Simulation summary

Bi2Te2Se (space group R-3m), atomically thin sheet, 3 layers; r2SCAN+D3(BJ); ionization energy: 5.11 eV
cubic BaF2 (space group Fm-3m), (111)-oriented surface, 10.9 Å film; HSE; ionization energy: 8.78 eV